| formula | space group | theory | remark | result |
|---|---|---|---|---|
| Na2NpPuCl8 | P2/m | r²SCAN+rVV10 | - | hole mass (along [101]) 3.7 m_e |
| ordered ScHf0.5Zr0.5P2 | P2/m | r²SCAN | metallic, and in good metals electrons carry most of the heat | bulk over shear modulus 1.54; longitudinal sound speed 6.49 km/s; transverse sound speed 3.83 km/s; mean sound speed 4.25 km/s; Debye temperature 479 K; minimum lattice thermal conductivity 1.1 W/(m K) |
| CdReF6 | R-3 | HSE | - | theoretical least direct gap 4.00 eV |
| ordered BaTe0.5Se0.25S0.25 | P2/m | r²SCAN+rVV10 | - | electron density of states mass 0.92 m_e; effective density of conduction states at 300 K 2.2e+19 per cm³; distance to the next conduction band 0.01 eV; hole mass 0.82 m_e; hole density of states mass 1.2 m_e; effective density of valence states at 300 K 3.4e+19 per cm³ |